Calculated properties

Compound; Space group; System; Method; Remark; Isotropic hyperfine parameter a for ²⁷Al [MHz]; ²⁷Al dipolar hyperfine coupling b (A∥ = a_iso + 2b) [MHz]
α-Al2O3; R-3c; interstitial Ni, charge +1, spin 1/2, about Ci symmetry, nucleus: Al with 6 O at 1.83 to 2.03 Å, 2.81 Å from the atom with the most spin, mean of 2 alike; r2SCAN on HSE06 geometries; the isotropic part lacks core polarization; -1.28; 0.84
wurtzite AlN; -; (Y_Al–Zr_Al) defect complex, charge -1, spin 1, about Cs symmetry, nucleus: Al with 4 N at 1.86 to 1.94 Å, 3.31 Å from the atom with the most spin; PBEsol on HSE06 geometries; "sensitive to the k-mesh; the isotropic part lacks core polarization"; 6.13; 0.34